Calculated properties

[r2SCAN meta-GGA] Hf3Ir2CuAl3 (P-62m): N_5d(EF) of Hf in states/(eV·Hf atom) = 0.23, N_5d(EF) of Ir in states/(eV·Ir atom) = 0.32, N_3d(EF) of Cu in states/(eV·Cu atom) = 0.039, N_3p(EF) of Al in states/(eV·Al atom) = 0.098